Calculated properties

With HSE06, we obtain for Al_In near the a-HfO2/a-In3GaZn2O8 interface (in the amorphous In3GaZn2O8, 1.5 Å away from interface 1) (remark: one site in one model; shallow levels aren't counted; includes a wider rearrangement of the stack) a stable charge state q at E_F = E_V (amorphous In3GaZn2O8) of 2 e and an equilibrium defect charge in the n-type limit, E_F = E_C of amorphous In3GaZn2O8 of 0.00 e.